Simulation summary

We ran r²SCAN+rVV10 on W_4 cluster on an h-BN monolayer (no reaction with the surface) (remark: this method missed its lab check; the flat form isn't level) and found that its energy of the heaped or upright form less the flat-lying form is -0.03 eV.
We ran r²SCAN+rVV10 on titanium cluster (n = 6) on a monolayer WSe2 support (no reaction with the surface) (remark: this method missed its lab check; rests on an intact structure that is metastable against reacting with the surface; the program warned about an electronic state; the flat form isn't level) and found that its energy of the heaped or upright form less the flat-lying form is -1.31 eV.
We ran PBEsol on a 2-atom Pt cluster on TiN(111), with a full layer of NH in the places of the next N (unreacted with the surface) (remark: the same calculation in r2SCAN+rVV10 missed its lab check; rests on an intact structure that is metastable against reacting with the surface; an idealized termination) and found that its energy of the heaped or upright form less the flat-lying form is -0.71 eV.
We ran r²SCAN+rVV10 on Mo cluster with 4 atoms on Pt(111) (no reaction with the surface) (remark: this method missed its lab check; the program warned about an electronic state) and found that its energy of the heaped or upright form less the flat-lying form is 1.57 eV.
We ran RPBE on a cluster of 6 Ir atoms on the bare NiAl(110) surface (no reaction with the surface) (remark: the same calculation in r2SCAN+rVV10 missed its lab check; a larger cell may hold a lower, longer shape; rests on an intact structure that is metastable against reacting with the surface) and found that its energy of the heaped or upright form less the flat-lying form is 0.59 eV.
When a 5-atom Ni cluster on Ru(0001) (unreacted with the surface) is calculated with RPBE (remark: the same calculation in r2SCAN+rVV10 missed its lab check), the energy of the heaped or upright form less the flat-lying form is 1.28 eV.
When nickel cluster (n = 6) on a monolayer MoS2 support (no reaction with the surface) is calculated with r²SCAN+rVV10 (remark: this method missed its lab check), the energy of the heaped or upright form less the flat-lying form is 0.64 eV.
We ran r²SCAN+rVV10 on a cluster of 6 Cu atoms on the bare ZrN(100) surface (no reaction with the surface) (remark: this method missed its lab check; the flat form isn't level) and found that its energy of the heaped or upright form less the flat-lying form is -0.42 eV.
When Ru_2/β-Mo2N(001) (bare surface) (no reaction with the surface) is calculated with RPBE (remark: the same calculation in r2SCAN+rVV10 missed its lab check; rests on an intact structure that is metastable against reacting with the surface), the energy of the heaped or upright form less the flat-lying form is 1.65 eV.
When Cu_5 on β-Mo2N-structured tetragonal W2N(001), bare surface (no reaction with the surface) is calculated with PBEsol (remark: the same calculation in r2SCAN+rVV10 missed its lab check; a much lower form may have been missed; the surface is metastable, as it has a lower form), the energy of the heaped or upright form less the flat-lying form is 2.89 eV.
We ran r²SCAN+rVV10 on W cluster with 6 atoms on Mo(110) (no reaction with the surface) (remark: this method missed its lab check) and found that its energy of the heaped or upright form less the flat-lying form is 2.05 eV.
We ran rev-vdW-DF2 on a cluster of 6 Al atoms on the bare GaAs(110) surface (no reaction with the surface) (remark: the same calculation in r2SCAN+rVV10 missed its lab check; the flat form isn't level) and found that its energy of the heaped or upright form less the flat-lying form is 0.52 eV.
We ran RPBE on Sn cluster with 3 atoms on Co(0001) (no reaction with the surface) (remark: the same calculation in r2SCAN+rVV10 missed its lab check) and found that its energy of the heaped or upright form less the flat-lying form is 1.46 eV.
We ran PBEsol on graphene-supported Ta_3 cluster (no reaction with the surface) (remark: the same calculation in r2SCAN+rVV10 missed its lab check) and found that its energy of the heaped or upright form less the flat-lying form is 1.25 eV.
We ran r²SCAN+rVV10 on a 6-atom Mo cluster on Cu(100) (unreacted with the surface) (remark: this method missed its lab check) and found that its energy of the heaped or upright form less the flat-lying form is 1.26 eV.
When Ag_4 on fully CH3-terminated Si(111) (one CH3 on each top Si atom) (no reaction with the surface) is calculated with PBEsol (remark: the same calculation in r2SCAN+rVV10 missed its lab check; the flat form may be barely stable, or a saddle), the energy of the heaped or upright form less the flat-lying form is -0.22 eV.
We ran rev-vdW-DF2 on a cluster of 4 Bi atoms on the bare AlN(10-10) surface (no reaction with the surface) (remark: the same calculation in r2SCAN+rVV10 missed its lab check) and found that its energy of the heaped or upright form less the flat-lying form is 0.92 eV.
We ran r²SCAN+rVV10 on Ir3 adsorbed on clean wurtzite ZnO(10-10) (no reaction with the surface) (remark: this method missed its lab check; a much lower form may have been missed; rests on an intact structure that is metastable against reacting with the surface; the flat form isn't level) and found that its energy of the heaped or upright form less the flat-lying form is 0.72 eV.
We ran PBEsol on titanium cluster (n = 4) on a monolayer WS2 support (no reaction with the surface) (remark: the same calculation in r2SCAN+rVV10 missed its lab check) and found that its energy of the heaped or upright form less the flat-lying form is 0.22 eV.
We ran PBEsol on a cluster of 6 Ag atoms on the bare InP(110) surface (no reaction with the surface) (remark: the same calculation in r2SCAN+rVV10 missed its lab check; a larger cell may hold a lower, longer shape) and found that its energy of the heaped or upright form less the flat-lying form is 0.09 eV.
When rhodium cluster (n = 5) on a monolayer MoTe2 support (no reaction with the surface) is calculated with PBEsol (remark: the same calculation in r2SCAN+rVV10 missed its lab check; the flat form isn't level), the energy of the heaped or upright form less the flat-lying form is -0.55 eV.
When a 5-atom Ru cluster on bare θ-TaN(0001), ending in Ta (unreacted with the surface) is calculated with r²SCAN+rVV10 (remark: this method missed its lab check; a larger cell may hold a lower, longer shape; the slab's magnetism may be an artefact), the energy of the heaped or upright form less the flat-lying form is 3.21 eV.
We ran PBEsol on a 6-atom Cu cluster on bare Ge(100), with buckled dimers (p(2×2)) (unreacted with the surface) (remark: the same calculation in r2SCAN+rVV10 missed its lab check; an atom lies within the surface) and found that its energy of the heaped or upright form less the flat-lying form is -0.16 eV.
We ran PBEsol on a 6-atom Au cluster on hydroxylated α-Al2O3(0001), with 15.3 bridging OH per nm² (unreacted with the surface) (remark: the same calculation in r2SCAN+rVV10 missed its lab check; a larger cell may hold a lower, longer shape; the flat form isn't level) and found that its energy of the heaped or upright form less the flat-lying form is -0.20 eV.
We ran r²SCAN+rVV10 on In cluster with 5 atoms on Ta(110) (no reaction with the surface) (remark: this method missed its lab check) and found that its energy of the heaped or upright form less the flat-lying form is 0.73 eV.
When an adsorbed Ru4 cluster on the basal plane of monolayer 1T-PtSe2 (no reaction with the surface) is calculated with HSE06+D3(BJ)//r²SCAN+rVV10 (remark: the same calculation in r2SCAN+rVV10 missed its lab check; rests on an intact structure that is metastable against reacting with the surface), the energy of the heaped or upright form less the flat-lying form is -0.16 eV.
When an adsorbed Mo2 cluster on the basal plane of monolayer 1T-HfS2 (no reaction with the surface) is calculated with PBEsol (remark: the same calculation in r2SCAN+rVV10 missed its lab check; rests on an intact structure that is metastable against reacting with the surface), the energy of the heaped or upright form less the flat-lying form is 0.89 eV.
We ran rev-vdW-DF2 on an adsorbed rhodium cluster of 6 atoms on clean monoclinic HfO2(-111) (no reaction with the surface) (remark: the same calculation in r2SCAN+rVV10 missed its lab check) and found that its energy of the heaped or upright form less the flat-lying form is -1.39 eV.
When a 4-atom Ni cluster on bare GaN(10-10) (unreacted with the surface) is calculated with r²SCAN+rVV10 (remark: this method missed its lab check), the energy of the heaped or upright form less the flat-lying form is 1.01 eV.
We ran r²SCAN+rVV10 on Pt cluster with 6 atoms on Ir(111) (no reaction with the surface) (remark: this method missed its lab check; a larger cell may hold a lower, longer shape) and found that its energy of the heaped or upright form less the flat-lying form is 1.11 eV.
We ran RPBE on Ni cluster with 5 atoms on Rh(111) (no reaction with the surface) (remark: the same calculation in r2SCAN+rVV10 missed its lab check) and found that its energy of the heaped or upright form less the flat-lying form is 0.76 eV.
We ran HSE06+D3(BJ)//r²SCAN+rVV10 on 6-atom Sb cluster on α-SiO2(101) (cristobalite) with a surface F density of 4.9 nm⁻² (no reaction with the surface) (remark: the same calculation in r2SCAN+rVV10 missed its lab check; the flat form isn't level) and found that its energy of the heaped or upright form less the flat-lying form is -2.11 eV.